When CsTcBr<sub>6</sub> [R-3m, #166] is calculated with DFT-PBEsol, the formation enthalpy is -0.82 eV atom⁻¹.
We ran DFT-PBEsol on Sr<sub>2</sub>ZrPdO<sub>6</sub> [Fm-3m, #225] and found that its formation enthalpy is -2.45 eV atom⁻¹.
When Ni3Ag2PtCu9 [Cm] is calculated with DFT-HSE06 (remark: doubtful: it includes the strain energy of another functional's geometry), the formation enthalpy is 0.05 eV atom⁻¹.
When WMo<sub>3</sub>S<sub>7</sub>Te [P3m1, #156] is calculated with rev-vdW-DF2, the formation enthalpy is -0.89 eV atom⁻¹.
When PbHf<sub>5</sub>C<sub>3</sub>Ge<sub>3</sub> [P3m1, #156] is calculated with DFT-PBEsol, the formation enthalpy is -0.02 eV atom⁻¹.
When Na<sub>4</sub>Ba<sub>2</sub>SrCaBi<sub>4</sub> [C2/m, #12] is calculated with SevenNet-0 (machine-learned potential), the formation enthalpy is -0.72 eV atom⁻¹.
We ran PET-MAD-S 1.6 (machine-learned potential) on Nb<sub>2</sub>Sn<sub>3</sub>Pb [Fdd2, #43] and found that its formation enthalpy is -0.05 eV atom⁻¹.
When Ge<sub>5</sub>SnS<sub>5</sub>Se [P3m1, #156] is calculated with DFT-PBEsol, the formation enthalpy is -0.29 eV atom⁻¹.
We ran DFT-r2SCAN on IrCr2BiO8 [Cmmm] (remark: doubtful) and found that its formation enthalpy is -1.56 eV atom⁻¹.
When SnGe<sub>5</sub>S<sub>3</sub>Te<sub>3</sub> [Cm, #8] is calculated with DFT-r2SCAN (remark: doubtful: it includes the strain energy of another functional's geometry), the formation enthalpy is -0.10 eV atom⁻¹.
We ran DFT-r2SCAN on FeCo<sub>4</sub>Pd [P6/mmm, #191] and found that its formation enthalpy is 0.01 eV atom⁻¹.
When Cd<sub>3</sub>Be<sub>2</sub>Se<sub>5</sub> [Imm2, #44] is calculated with DFT-PBEsol, the formation enthalpy is -0.60 eV atom⁻¹.